With optB86b-vdW, we obtain for a bilayer of boron phosphide on MoSSe (Se-Mo-S from the bottom) in AbA Cb stacking (sites lettered from the bottom, anions in capitals, strained to a common lattice) (remark: not checked against measurements; sensitive to the choice of valence shells) a relative stacking energy (reference: AbA Ba) of -28.48 meV per unit cell and a vertical distance between the nearest atomic planes of adjacent layers of 3.250 Å.